| crystal | symmetry | case | functional | result |
|---|---|---|---|---|
| V4Al3 | I4/mmm | - | r2SCAN | N(E) within ~0.2 eV of EF 0.542 states/eV per atom |
| Pd2GeSi | P2_1 | - | HSE06 | N(E) within ~0.2 eV of EF 0.199 states/eV per atom |
| Rh2HfP2 | P-3m1 | on the lattice of HfCo2P2 | rMS-RPBEl | N(E) within ~0.2 eV of EF 0.426 states/eV per atom |
| CaLaSe2 | P4/mmm | -0.75% biaxial strain in the (001) plane | PBEsol+SOC | N(E) within ~0.2 eV of EF 0.339 states/eV per atom; Fermi velocity averaged over the Fermi surface 7.053 10⁵ m/s; E_strained − E_unstrained 1.680 meV/atom; average in-plane stress (tensile positive) -1.376 GPa |
| Ir5W | Amm2 | +2.4% biaxial strain in the (100) plane | PBEsol | N(E) within ~0.2 eV of EF 0.800 states/eV per atom; E_strained − E_unstrained 33.76 meV/atom; average in-plane stress (tensile positive) 15.02 GPa |
| SnAlV6 | Pm-3 | - | LDA | N(E) within ~0.2 eV of EF 1.670 states/eV per atom; largest local magnetic moment (spin contribution) 0.000 Bohr magnetons |
| LuMg6Ca | P-6m2 | - | BEEF-vdW | N(E) within ~0.2 eV of EF 0.756 states/eV per atom; Voigt–Reuss–Hill shear modulus 13.16 GPa; E_Hill 35.11 GPa; second-order elastic constant C11 49.68 GPa; second-order elastic constant C12 38.53 GPa; second-order elastic constant C13 15.46 GPa |
| Ni2CoSi2 | I4/mmm | - | r2SCAN | N(E) within ~0.2 eV of EF 0.422 states/eV per atom; spin polarization near EF -7.35 %; largest local magnetic moment (spin contribution) 1.950 Bohr magnetons |